Computed values

PbH$_{3}$Cl in No. 36 by rVV10 (remark: doubtful) => harmonic mean of the directional hole effective masses 1.256 m_e
Zn$_{2}$PbS$_{3}$ in No. 164 by MACE-MPA-0 (machine-learned potential) => elastic tensor component C$_{44}$ 32.13 GPa, Voigt-Reuss-Hill Poisson ratio ν$_{VRH}$ 0.351, polycrystalline P-wave velocity 4.089 km s⁻¹, transverse sound velocity v$_{t}$ of the polycrystalline aggregate 1.960 km s⁻¹, Θ$_{D}$ (elastic) 243.1 K
Al$_{3}$SbO$_{7}$ in No. 160 by r2SCAN meta-GGA => calculated density 4.235 g/cm³, mean NN distance 1.815 angstrom, length of lattice vector a 8.073 angstrom, c lattice constant 6.559 angstrom, average Sb-site bond length (4 nearest neighbors) 1.855 angstrom
Ba$_{5}$Sb$_{2}$OTe in No. 123 by LAK => calculated E$_{g}$ 0.95 eV
Sr$_{12}$Si$_{3}$GeO$_{4}$ in No. 6, uniaxial [001] strain of +3% by GGA-PBEsol => effective mass of electrons 0.16 m_e
Mn$_{2}$IrRu$_{2}$PtAl$_{2}$ in No. 115 by SevenNet-0 (machine-learned potential) (remark: without LO-TO splitting) => ω$_{max}$(Γ) 294 cm⁻¹
Fe$_{2}$Pt$_{2}$Ni$_{3}$ in No. 65, uniaxial [100] strain of +0.5% by GGA-PBEsol => volume 12.3 Å³ per atom
La$_{2}$TiGeO$_{7}$ in No. 36, [001], [100] shear strain component = +1.5% by r2SCAN meta-GGA => total energy per atom referenced to zero strain 1.157 meV/atom, stress in shear 1.953 GPa
Mo2As3 in C2/m by r2SCAN meta-GGA => distance from molybdenum to the closest atom in its first coordination shell 2.511 angstrom, distance from Mo to its farthest first-shell neighbor 3.279 angstrom
LiAuH$_{2}$S$_{2}$ in No. 6, external pressure of 3 GPa by GGA-PBEsol => length of lattice vector a 4.300 angstrom, c lattice constant 4.676 angstrom, calculated density 5.254 g/cm³, mean NN distance 1.686 angstrom, distance from lithium to the closest atom in its first coordination shell 2.405 angstrom, distance from Li to its farthest first-shell neighbor 3.015 angstrom
HfNi4Li in F-43m by SevenNet-l3i5 (machine-learned potential) => polycrystalline P-wave velocity 5.215 km s⁻¹, transverse sound velocity v$_{t}$ of the polycrystalline aggregate 2.441 km s⁻¹, Θ$_{D}$ (elastic) 350.2 K
C$_{5}$H$_{8}$Se$_{3}$ in No. 15 by HSE06+D3 => effective mass of electrons 2.24 m_e